At the r²SCAN level, a Ti_Sc substitutional defect at the Σ3 (112)[1-10] symmetric tilt GB in Al3Sc (L1_2) (one impurity atom per 1.64 nm²) (remark: not checked against measurements; the host has moments that may be an artifact; the cut leaves faces that lie above the crystal's plain ones) shows a Rice-Wang strengthening energy per solute atom (positive = strengthening, negative = embrittling), solute left at its as-cleaved site of 0.72 eV, a solute-induced change in work of separation, without solute migration to a more stable surface site of 0.07 J/m^2 and a segregation energy at the free surface without solute redistribution after cleavage, zero at a substitutional site in bulk Al3Sc (negative = segregates) of 0.28 eV. According to r²SCAN, an extra Ga atom in amorphous SiOₓ with x = 1.5 (charge +1, mean over cells' lowest sites) (remark: this method missed its lab check; the glass is a bond-switching model) has a separation of the gallium atom from its closest neighbor of 2.40 angstrom.